Crystal, System, Method, Remark, r_min(E = 1 eV) [Å], r_min(E = 3 eV) [Å], r_min(E = 10 eV) [Å], r_min(E = 30 eV) [Å], r_min(E = 100 eV) [Å]
Be + W system (two neutral atoms in free space), "lowest state found, head-on (180° c.m. scattering), c.m. energies", scalar-relativistic CCSD(T), "not checked against measurements; lacks spin-orbit coupling, which matters here", 1.762, 1.585, 1.303, 1.042, 0.792